First-principles data

formula	case	method	remark	+1/0 transition level above the VBM of bixbyite In2O3 [eV]	+1/-1 transition level above the VBM of bixbyite In2O3 [eV]
interstitial hydrogen close to the interface of amorphous Al2O3 with the (001) face of In2O3 in the bixbyite structure	7.3 Å into the bixbyite In2O3 from interface 1, bonded to 1 O at charge +1, bonded to 2 In at charge -1	TASK	one site in one model; one charge is only metastable; its depth differs with its charge; the same calculation in HSE06 missed its lab check	4.85	3.25